{"formula": "chalcopyrite ZnSiP2", "case": "-1.6% biaxial strain in the (001) plane", "observed": "unstrained ZnSiP2 (I-42d): electron mass 0.11 m_e (300 K, Hall effect)", "xc": "LDA", "average electron effective mass [mₑ]": 0.31}
{"formula": "CsTlMnCl4Br2", "sg": "I-4m2", "xc": "r²SCAN", "average electron effective mass [mₑ]": 0.76}
{"formula": "C9H9NO2", "sg": "P-1, triclinic", "case": "-1.2% biaxial strain in the (001) plane", "xc": "r²SCAN+D3(BJ)", "remark": "doubtful", "average electron effective mass [mₑ]": 1.43}
{"formula": "Ti4Pb2O9F2", "sg": "C2/m, monoclinic", "case": "-2% biaxial strain in the (010) plane", "xc": "r²SCAN", "average electron effective mass [mₑ]": 1.74}
{"formula": "Ge4SeTe3", "sg": "Pm, monoclinic", "case": "+0.8% uniaxial strain along [100]", "xc": "r²SCAN", "remark": "doubtful: the cells may differ in a second way, such as a distortion that only some of them made, so their differences needn't come from the stated change", "average electron effective mass [mₑ]": 0.30}
{"formula": "Ag2KRbTe2", "sg": "P-3m1, trigonal", "xc": "r²SCAN", "average electron effective mass [mₑ]": 0.11}
{"formula": "CdCs2AsH", "sg": "P2_1/m, monoclinic", "xc": "r²SCAN", "average electron effective mass [mₑ]": 0.39}
{"formula": "Zn4CoY", "sg": "F-43m, cubic", "xc": "WC", "average electron effective mass [mₑ]": 0.90}
{"formula": "GaCaAsO", "sg": "P6_3mc, hexagonal", "xc": "r²SCAN", "average electron effective mass [mₑ]": 0.29}
{"formula": "C18H14O2Se2", "sg": "P-1, triclinic", "case": "+3% biaxial strain in the (001) plane", "xc": "rVV10", "remark": "doubtful", "average electron effective mass [mₑ]": 0.94}
{"formula": "YLaCs2O4", "sg": "P2/m, monoclinic", "xc": "optB88-vdW", "average electron effective mass [mₑ]": 0.49}
{"formula": "C16H6F4N2O2", "sg": "P21/c", "case": "at 2 GPa", "xc": "r²SCAN+D3(BJ)", "remark": "doubtful: two programs disagree under rVV10", "average electron effective mass [mₑ]": 3.89}
{"formula": "AlPGeS", "sg": "P3m1, trigonal", "case": "on the lattice of AlPSiS", "xc": "rev-vdW-DF2", "average electron effective mass [mₑ]": 0.45}
{"formula": "C8H5ClN4", "sg": "P-1", "case": "at 1.5 GPa", "xc": "rVV10", "average electron effective mass [mₑ]": 1.38}
{"formula": "ZnCdMg2Te4", "sg": "Cm, monoclinic", "case": "-1.5% uniaxial strain along [001]", "xc": "GLLB-SC", "average electron effective mass [mₑ]": 0.18}
{"formula": "Zn4Pb6Se2TeS7", "sg": "Pm, monoclinic", "xc": "PBEsol", "remark": "doubtful", "average electron effective mass [mₑ]": 0.26}